Calculations on the Sn-O bond-breaking step in wet etching of a tin-oxo resist by aqueous HBr (cluster model Sn(CH3)(OH)2-OSn(OH)2CH3) (3 further explicit waters, etchant at 1 mol/L, its parts already together, a path on which the metal first binds the new group) with LC-ωPBE-D3(BJ)/SMD//B3LYP-D4 (remark: this method missed its lab check; the change with temperature is unreliable; the metal has fewer neighbors than in many solids, so may react far more easily than its film; the metal may hold too few waters; ωB97M-V's barriers on metals are below measured ones; forms with a further bridge, which can be much lower, were left out) yield a decadic logarithm of the Eyring–Polanyi rate per bond in s⁻¹ at 80 °C with the pre-formed etchant complex at 1 mol dm⁻³ of 9.5.
With a mean-field microkinetic model on r2SCAN+rVV10//rev-vdW-DF2 (worse than guessing on published processes), we obtain for thermal ALD of NiSi on Ni/Si-terminated NiSi(010) (axes b < a < c) from Ni(Me-amd)2, then SiH3Cl (doses: 10 Pa for 2 s then 100 Pa for 10 s, with 5 s purges, Me-amd: N,N'-dimethylacetamidinate) (remark: this model missed its lab check; growth from the precursor alone may be false; the precursor already loosens a ligand as it lands; the model has no sink for the precursor's carbon, so any that stays limits growth; some by-products' volatility is assumed; saturation is unsure, as dense layers rebuild the surface; unlimited, CVD-like growth from an endless supply of gas, off the film's composition, with solid C favoured; the amount may depend on the film's assumed reach) a net per-cycle Ni growth at 300 °C of 66 atoms/nm², a net per-cycle Si growth at 300 °C of 130 atoms/nm², a net per-cycle Ni growth at 400 °C of 750 atoms/nm² and a net per-cycle Si growth at 400 °C of 1500 atoms/nm².